According to PBEsol, LaYNb2O8 in C2 (-0.5% uniaxial strain along [010]) has a theoretical minimum direct energy gap of 3.697 eV.

At the PET-OMat-S (machine-learned potential) level, rhombohedral Fe2CoPd in R-3m, #166 shows a bulk elastic modulus of 167 GPa.